DFT results

When a VNiPt2(010) slab (Pmmn, No. 59) (spin polarization neglected) is calculated with DFT-r2SCAN, the electron work function is 5.15 eV. We ran DFT-r2SCAN on a LaSiSb(101) slab (Cmcm, No. 63) and found that its electron work function is 3.53 eV. We ran DFT-r2SCAN on a TaW(151) slab (Cmmm, No. 65) and found that its electron work function is 4.48 eV. We ran DFT-r2SCAN on the (110) face of indium(III) nitride (InN) (Pbam, No. 55) and found that its electron work function is 4.78 eV. When a Ba2ScIrO6(111) slab (Fm-3m, No. 225) is calculated with DFT-r2SCAN, the electron work function is 2.04 eV. When the (001) surface of Ta9Ir8AuGa2Ge7 (I-4m2) is calculated with DFT-r2SCAN, the electron work function is 4.46 eV. When a Ca3Sc4O8(130) slab (Cmcm, No. 63) is calculated with DFT-r2SCAN, the electron work function is 2.67 eV. When a Ca2Mg2Zn15(01-12) slab (R-3m, No. 166) is calculated with DFT-r2SCAN, the electron work function is 3.78 eV. When an AlCr2Te4(311) slab (Fd-3m, No. 227) is calculated with DFT-r2SCAN, the electron work function is 4.97 eV. When the (100) surface of ScCo4Cd (F-43m) is calculated with DFT-r2SCAN, the electron work function is 4.27 eV. We ran DFT-r2SCAN on a LiCu2Sn(21-30) slab (P6_3/mmc, No. 194) and found that its electron work function is 3.83 eV. When a KCo2Al8Si(110) slab (Cmmm, No. 65) (spin polarization neglected) is calculated with DFT-r2SCAN, the electron work function is 3.41 eV. We ran DFT-r2SCAN on a Pt5HgZn4(211) slab (P4/m, No. 83) and found that its electron work function is 4.99 eV. When a ScMoBC(101) slab (Cmcm, No. 63) is calculated with DFT-PBEsol, the electron work function is 4.01 eV. When the (101) surface of WTc4Si3 (I4/mcm) is calculated with DFT-r2SCAN, the electron work function is 4.84 eV. When a BaLaAg2O4(103) slab (P4/mmm, No. 123) is calculated with DFT-r2SCAN, the electron work function is 2.53 eV.